Simulation summary

rearranged bare monoclinic HfO₂(001) after replacement of 5.7 O/nm² with 2 F each, reaction O(surface) + 2 HF(g) → 2 F(surface) + H2O(g), cell area 1.05 nm² by RPBE//r²SCAN+rVV10 (remark: not checked against measurements) => mean reaction energy (from zero up to this coverage) -1.77 eV, mean reaction energy (from 2.8 per nm² up to this coverage) -1.41 eV